Simulation summary

Crystal; Symmetry; System; experiment; Method; Remark; Result
Li₂LaSbO₄; Imma; -; -; HSE06 hybrid DFT; -; volume 13.8 Å³ per atom
(110)-oriented FePt₄ surface; I4/m; 8.7 Å slab; -; HSE06 hybrid DFT; -; work function 5.10 eV
La₂Ni₃P₄; P4̄m2; -; -; r2SCAN meta-GGA; -; "lattice constant a 4.032 Å; lattice constant c 9.227 Å"
TiCl2; Fmm2; sheet, 3 layers; -; r2SCAN+D3(BJ); -; cleavage energy 0.32 J/m²
Ir2Cu3Al5; C2/m; -; -; r2SCAN meta-GGA; -; density of states within about 0.4 eV of the Fermi level 0.297 states/eV per atom
SrSbO₂Cl; P2₁/m; -; -; r2SCAN+rVV10; -; calculated smallest direct gap 4.063 eV
LiCl (lithium chloride); P6₃/mmc; (112̄0) slab, 10.6 Å slab; bulk LiCl (rock salt, Fm-3m): band gap = 9.4 eV (mostly low-temperature values); rMGGAC; -; calculated smallest direct gap 7.607 eV
Ca₂Rh₃Zn; R3̄m; -; -; PBEsol+DMFT; -; "largest lasting moment of a d shell in the paramagnet 0.111 μB; largest instantaneous moment of a d shell 1.087 μB"
TaW₃MoN₅; P3m1; point defect O_N (site 1 of 5), site fraction 1/20; -; GAM; doubtful: it includes the strain energy of another functional's geometry; substitution energy -0.36 eV
(010)-oriented ordered W₀.₂Mo₀.₈Ge₂ surface; Fmmm; 8.2 Å slab; -; DFT-LDA; -; work function 4.49 eV
Mg₅Si₃; I4/mcm; -; -; DFT (PBEsol); -; density of states within about 0.4 eV of the Fermi level 0.334 states/eV per atom
Ta3Nb2Ge; Cmmm; -; -; PET-OMat-S (machine-learned potential); -; volume 17.7 Å³ per atom
LiAgAl₂S₄; I4̄; neutral point defect V_Al (site 2 of 2), 32 atoms per supercell, pure elements as reference; -; DFT (PBEsol); -; formation energy 6.21 eV
Hg6SSe5; C2; -; -; r2SCAN+D3(BJ); -; "lattice constant a 7.440 Å; lattice constant b 4.308 Å; lattice constant c 19.54 Å"
Ag2PbBr4; C2/m; -; -; MACE-MPA-0 (machine-learned potential); doubtful: the cell is unstable against strain in DFT; "shear modulus (Hill average) 4.82 GPa; Young's modulus (Hill average) 12.95 GPa; Poisson's ratio (Hill average) 0.344; longitudinal speed of sound in a polycrystal 2.011 km/s; transverse speed of sound in a polycrystal 0.981 km/s; elastic Debye temperature 100.1 K"
HfMoGa₆; P4/mmm; neutral point defect V_Mo, 32-atom simulation cell; -; r2SCAN+SOC; doubtful: the average over energy may be far from the value at the Fermi level itself, and can even change the other way; density of states within about 0.4 eV of the Fermi level 0.270 states/eV per atom
LaFeAl₁₁; P1̄; neutral point defect V_Al (next to 8 Al and 2 Fe), 26-atom simulation cell; -; OFR2; -; density of states within about 0.4 eV of the Fermi level 0.467 states/eV per atom
MoSeTe; Pnnm; sheet, 2L; -; HSE06+D3; -; calculated smallest direct gap 1.637 eV
(110)-oriented CaZr₄Zn₅ surface; P4/mmm; 9.5 Å slab; -; r2SCAN meta-GGA; -; "mean distance to the nearest neighbour 2.834 Å; distance between the film's outermost nuclei 8.165 Å; shortest distance between two atoms 2.734 Å"
Rb₂NiF₄; I4/mmm; neutral point defect V_Ni, 28-atom simulation cell; -; DFT (PBEsol); -; "net spin moment of the cell 0.000 μB; largest spin moment on one atom 1.206 μB"
SnPt₂O₆; -; neutral point defect V_O (next to 3 Pt) in a sheet, 27 atoms per supercell, pure elements as reference; -; HSE06 hybrid DFT; -; formation energy 2.44 eV
PtSi₂; Fm3̄m; -; -; r2SCAN+SOC; -; density of states within about 0.4 eV of the Fermi level 0.257 states/eV per atom
RuNiAl₁₂; Amm2; neutral point defect Ru_Al (next to 10 Al and 1 Ru), 42 atoms per supercell, pure elements as reference; -; r2SCAN meta-GGA; -; formation energy -1.80 eV
BaSr3O3; R3m; -; -; DFT (PBEsol); -; volume 27.0 Å³ per atom